Computed values

crystal & case & method & remark & result \\
\hline
P substituting for W at the coincidence interface of tetragonal WSi2(110) with Si-terminated 3C-SiC(111) & most stable site, one solute atom per 0.71 nm², matched at 4:9 surface cells, rotated by 0.2°, SiC strained by -1.7% and -2.5% & DFT (r2SCAN) & an idealized interface, with no sites tried inside the SiC & smallest P-Si spacing around the P solute 2.21 Å; smallest P-C spacing around the P solute 2.93 Å; Q_Bader(P solute) -1.67 e; phosphorus solute atomic volume from Voronoi analysis 15.2 Å^3 \\
substitutional P on Mo sites at the (112)[1-10] symmetric tilt grain boundary of C11b-MoSi2 & most stable site, one solute atom per 0.82 nm² & DFT (r2SCAN) & - & smallest P-Si spacing around the P solute 2.41 Å; smallest P-Mo spacing around the P solute 2.47 Å; Q_Bader(P solute) -0.92 e; phosphorus solute atomic volume from Voronoi analysis 15.8 Å^3 \\
P substituting for Co at the Σ9 (221)[1-10] symmetric tilt grain boundary in fluorite CoSi2 & most stable site, one solute atom per 1.27 nm² & DFT (r2SCAN) & - & smallest P-Si spacing around the P solute 2.23 Å; smallest P-Co spacing around the P solute 2.49 Å; Q_Bader(P solute) -1.63 e; phosphorus solute atomic volume from Voronoi analysis 13.0 Å^3 \\
P occupying Si sites at the (211) twin boundary of C11b WSi2 & most stable site, one solute atom per 0.85 nm² & DFT (r2SCAN) & - & smallest P-Si spacing around the P solute 2.30 Å; smallest P-W spacing around the P solute 2.48 Å; Q_Bader(P solute) -1.04 e; phosphorus solute atomic volume from Voronoi analysis 13.8 Å^3 \\
P substituting for Co at the coincidence interface of Si-terminated CoSi2(111) with Ti(0001) & most stable site, one solute atom per 0.86 nm², matched at 7:12 surface cells, rotated by 10.9°, Ti strained by -2.2% and -2.2% & DFT (r2SCAN) & an idealized interface, with no sites tried inside the Ti; the partner has distorted; the host has moments that may be an artifact; the interface was relaxed in a higher electronic state & smallest P-Si spacing around the P solute 2.39 Å; smallest P-Ti spacing around the P solute 2.50 Å; Q_Bader(P solute) -1.39 e; phosphorus solute atomic volume from Voronoi analysis 13.6 Å^3 \\
P substituting for Co at the coincidence interface of Si-terminated CoSi2(111) with β-Si3N4(0001) & most stable site, one solute atom per 0.49 nm², matched at 4:1 surface cells, rotated by 0°, Si3N4 strained by -1.2% and -1.2% & DFT (r2SCAN) & an idealized interface, with no sites tried inside the Si3N4 & smallest P-Si spacing around the P solute 2.42 Å; smallest P-N spacing around the P solute 3.28 Å; Q_Bader(P solute) -1.34 e; phosphorus solute atomic volume from Voronoi analysis 15.0 Å^3 \\